{"compound": "(0001) face of ruthenium with 25% of its hcp hollows filled by oxygen in a 2×2 superstructure", "system": "surface Ru atom (bonded to O and 9 Ru, and to In of the adsorbate; 1.2 Å below the adsorbate-free surface's top heavy atom; one of 3 alike) beside reacted InCl3 (split into In (on Ru) and 3 × Cl (on Ru)), adsorbed at an areal density of 0.99/nm²", "method": "RPBE ΔSCF on r²SCAN+rVV10 geometries", "remark": "its lab check passed, but had no case like this; other products may be lower", "Ru 3d5/2 core-electron binding energy (CEBE) from EF on a scale anchored to one measured line [eV]": 280.01, "Ru 3d5/2 BE shift from the substrate signal [eV]": 0.01}
{"compound": "RuAl(110) (clean surface)", "system": "surface Ru atom (bonded to H, 6 Al and 4 Ru; level with the adsorbate-free surface's top heavy atom) beside reacted RuCp2 (split into C10H9Ru (on Al and Ru) and H (on Ru)), adsorbed at an areal density of 1.00/nm²", "method": "RPBE ΔSCF on r²SCAN+rVV10 geometries", "remark": "its lab check passed, but had no case like this; its calibration, in a metal, may not carry over; other products may be lower", "Ru 3d5/2 core-electron binding energy (CEBE) from EF on a scale anchored to one measured line [eV]": 278.63}